First-principles data

[PBEsol] PtSbAs (P213), neutral Sb-on-As antisite, 48-atom simulation cell, with respect to the elemental phases: ΔEf = 0.26 eV
[PBEsol+DMFT] Fe2Rh6B (Fm-3m): long-time d-shell moment in the paramagnet (maximum over sites) = 2.929 μ_B, largest equal-time local magnetic moment of any d shell = 3.086 μ_B
[HSE06] RuAl8 (I4/mmm): calculated band gap = 0.00 eV
[MACE-MPA-0 (machine-learned potential)] RuCo4Ni (Amm2): bulk modulus B0 = 215 GPa
[HSE06] W2NiB2 (Immm), (010) surface, 4.5 Å film (remark: doubtful): electron affinity χ = 4.73 eV
[r²SCAN] Mg2GeSiO6 (Cc): lattice constant a = 9.504 Å, lattice parameter b = 8.885 Å, c = 5.075 Å, theoretical density = 3.887 g/cm3, mean distance to the closest neighbouring atom = 1.745 Å, conventional unit cell angle β = 102.0 degrees
[v2-sregTM] Zr2AgAl2 (P4/mbm), neutral Zr vacancy, 40-atom cell: mean density of states in a window of roughly ±0.4 eV centred on EF = 0.559 states/eV per atom
[HSE06] LiVO2 (I41/amd), neutral interstitial Li, 32-site supercell (remark: doubtful: the run may have ended in a false, metastable or unconverged electronic or spin state): mean density of states in a window of roughly ±0.4 eV centred on EF = 0.058 states/eV per atom, total spin moment ms of the cell = 0.000 μ_B, largest atomic spin magnetic moment = 1.679 μ_B
[HSE06@PBE] Ga5P3As2(100) surface (C2), 4.4 Å thick: calculated direct gap Eg,dir = 0.633 eV; vs experiment: GaP0.6As0.4 (alloy, F-43m): smallest direct gap 2.16 eV (polycrystal, 1e+17 carriers per cm³, 300 K, electroreflectance)
[PBEsol] FeCo6NiPd (Cm): enthalpy of formation = 0.04 eV per atom
[PBEsol] CaP4 (P21/c) (remark: doubtful: the gap is so narrow that the bands may be inverted): electron effective mass = 0.72 m_e
[HSE06] CdInSbSe (R3m), (11-20) surface, 11.2 Å film: electron affinity χ = 3.89 eV
[r2SCAN+SOC] Ru(11-20) surface (R-3m), 6.7 Å thick: vacuum work function = 4.47 eV; vs experiment: Ru (hexagonal close packed, P63/mmc): work function 4.71 eV
[rev-vdW-DF2] CuSiO3 (P21/m), Sn substituting for Cu, 1-in-6 replacement (remark: not the ground state): calculated E_LUMO − E_HOMO = 0.000 eV
[HSE12] Nb4Mo3Rh (Pmmm), W substituting for Nb (next to 4 Mo and 4 Rh), 1-in-16 replacement: mean density of states in a window of roughly ±0.4 eV centred on EF = 0.422 states/eV per atom
[PBEsol] MnCo3(0001) surface (R-3m), 15.8 Å thick (remark: doubtful): mean distance to the closest neighbouring atom = 2.407 Å, extent of the slab's atomic coordinates along the surface normal = 13.77 Å, minimum distance between any two atoms = 2.402 Å
[PBEsol] Y5SnSe4 (I4/m): frequency of the lowest Γ-point optical mode (negative values denote imaginary frequencies) = 68.24 cm^-1
[rMS-RPBEl] RbK2P (Fm-3m), S substituting for P, 1-in-8 replacement (remark: doubtful: the moment doesn't fit the electron count, so bands are partly filled on this k-mesh): total spin moment ms of the cell = 0.748 μ_B, largest atomic spin magnetic moment = 0.024 μ_B
[optB88-vdW] LaYPd5Ga2 (P4/mmm), Pb substituting for Ga, 1-in-8 replacement (remark: doubtful: it includes the strain energy of another functional's geometry): energy of substitution = 1.56 eV
[r2SCAN+rVV10] R-phase BiFeO3, Ag substituting for Fe, 1-in-8 replacement: calculated E_LUMO − E_HOMO = 0.315 eV
[r2SCAN+SOC] Sc2TeS(11-20) surface (P63/mmc), 9.5 Å thick (remark: doubtful: it includes the strain energy of another functional's geometry): γ_surf = 0.95 J m⁻²
[r²SCAN] In2GaTe3 (P-3m1), neutral Te-on-Ga antisite, 24-site supercell: mean radial shift ⟨Δr⟩ of the defect's first neighbours (negative if inward) = 0.100 Å, largest host-atom relaxation distance = 0.102 Å
[PBEsol] NaBaAgSnSe4(100) surface (I-4), 14.8 Å thick: γ_surf = 0.26 J m⁻²
[OFR2] Ca4Ag16BiSb3 (P-43m): calculated band gap = 0.00 eV